| formula | symmetry | system | method | result |
|---|---|---|---|---|
| Fe4PtNi | Pmmm | (110) surface, 6.2 Å film | HSE06 | electronic DOS in a window of about ±0.2 eV centered on the Fermi energy 0.305 states/eV per atom; degree of spin polarisation around E_F -9.09 %; maximum site-projected spin moment 3.364 μB |
| FeCa4O5(0 0 1) surface | I4/m, #87 | 9.4 Å film | PBEsol | electronic DOS in a window of about ±0.2 eV centered on the Fermi energy 0.291 states/eV per atom; degree of spin polarisation around E_F -100 %; maximum site-projected spin moment 3.501 μB |
| NbTi8(1 1 0) surface | I4/mmm, #139 | 12.3 Å film | r2SCAN | electronic DOS in a window of about ±0.2 eV centered on the Fermi energy 1.854 states/eV per atom |
| AgAu2Nb | - | slab cut parallel to the (110) plane, about 8 Å thick | SOGGA | electronic DOS in a window of about ±0.2 eV centered on the Fermi energy 0.845 states/eV per atom |
| MoVPtSe6 | Cm, #8 | 2D form, 2 layers | r2SCAN+rVV10 | electronic DOS in a window of about ±0.2 eV centered on the Fermi energy 0.407 states/eV per atom |
| GaGe2Bi | - | slab cut parallel to the (110) plane, about 8 Å thick | LDA | electronic DOS in a window of about ±0.2 eV centered on the Fermi energy 0.209 states/eV per atom |
| AlZr6As2 | - | slab cut parallel to the (10-10) plane, about 13 Å thick (on the ordered crystal's own axes), with Sc for the outermost Zr | HISS | electronic DOS in a window of about ±0.2 eV centered on the Fermi energy 0.488 states/eV per atom |
| CaLaZnIn | F-43m | (110) surface, 5.3 Å film | r2SCAN | electronic DOS in a window of about ±0.2 eV centered on the Fermi energy 0.533 states/eV per atom |
| Al4AgYGe2(10-10) surface | R-3m, #166 | 3.6 Å film | HSE06 | electronic DOS in a window of about ±0.2 eV centered on the Fermi energy 0.421 states/eV per atom |
| Ni2Co7(10-10) surface | P-31m, #162 | 11.0 Å film | r2SCAN | electronic DOS in a window of about ±0.2 eV centered on the Fermi energy 0.934 states/eV per atom; degree of spin polarisation around E_F -69.25 %; maximum site-projected spin moment 2.072 μB |
| USi3(1 1 1) surface | Pm-3m, #221 | 11.5 Å film | LDA+SOC | electronic DOS in a window of about ±0.2 eV centered on the Fermi energy 1.285 states/eV per atom |
| Ni4Pt5 | - | slab cut parallel to the (001) plane, about 8 Å thick ({210} on the underlying cubic axes) | PBEsol | electronic DOS in a window of about ±0.2 eV centered on the Fermi energy 1.707 states/eV per atom; degree of spin polarisation around E_F -37.80 %; maximum site-projected spin moment 0.685 μB |
| W3MoCr2 | P4/mmm | (101) surface, 5.8 Å film | PBEsol | electronic DOS in a window of about ±0.2 eV centered on the Fermi energy 1.105 states/eV per atom; degree of spin polarisation around E_F 8.29 %; maximum site-projected spin moment 1.817 μB |
| In2Ag3Au2(1 0 0) surface | C2/m, #12 | 9.6 Å film | HSE06 | electronic DOS in a window of about ±0.2 eV centered on the Fermi energy 0.274 states/eV per atom |
| AlK2F6 | - | slab cut parallel to the (10-10) plane, about 10 Å thick (on the ordered crystal's own axes), with Rb for the outermost K | HSE12 | electronic DOS in a window of about ±0.2 eV centered on the Fermi energy 0.503 states/eV per atom |
| CaIrP | - | (100) film, about 8 Å thick (on the ordered crystal's own axes), with Ba for the outermost Ca | HISS | electronic DOS in a window of about ±0.2 eV centered on the Fermi energy 0.302 states/eV per atom; degree of spin polarisation around E_F 29.93 %; maximum site-projected spin moment 0.129 μB |